Computed values

Within HSE06 on r²SCAN geometries, an O atom (bonded to 1 In, 1 Ga and 1 Zn; to 2 In, 1 Ga and 1 Zn without the defect; 2.96 Å from the defect) at an O vacancy (charge +2; the missing O was bonded to 1 In and 3 Zn; nearest metals Zn at 1.9 Å, Zn at 2.1 Å, In at 2.6 Å, Zn at 2.9 Å and Ga at 3.3 Å) in amorphous InGaZnO4 quenched at 270 K/ps (remark: such values missed their lab check; a learned potential made the glass; includes a lasting rearrangement of the glass; the sign means little, as η is near 1) is found to have a C_Q (e²qQ/h) of ¹⁷O of 2.15 MHz.